Task: estimate the r2SCAN result for Ni2Y2Sb (P4/mbm, no. 127).
Answer: bulk modulus B 92 GPa

Q: What does r2SCAN give for zinc-blende cuprous chloride (F-43m, no. 216)?
A: The bulk modulus B is 57 GPa.
In experiments on CuCl (F-43m), the bulk modulus is 39.3 GPa (sphalerite).

Task: estimate the r2SCAN+U result for CoBa3Sb2O9 (P-3m1, no. 164).
Answer: bulk modulus B 140 GPa

Task: estimate the r2SCAN+rVV10 result for Bi2SnLa4Se (P2/m, no. 10).
Answer: bulk modulus B 55 GPa

Q: What does r2SCAN give for InCu4 (I4/m, no. 87)?
A: The bulk modulus B is 132 GPa.

Task: estimate the r2SCAN result for suanite (magnesium pyroborate).
Answer: bulk modulus B 130 GPa

Q: What does r2SCAN+rVV10 give for barium tartrate (C4H4BaO6) (P212121, no. 19)?
A: The bulk modulus B is 44 GPa.

Task: estimate the r2SCAN result for Al3Pd2Sr2 (C2/m, no. 12).
Answer: bulk modulus B 64 GPa